Calculated properties

Compound; Symmetry; Method; Remark; Result
MgReSbBi; I4/mmm; MACE-MPA-0 (machine-learned potential); -; lowest ω_opt(Γ) (< 0 if imaginary) -95.32 cm⁻¹
CaTl2Sn; P4/mmm; r2SCAN; doubtful; mean Fermi speed 7.307 10⁵ m/s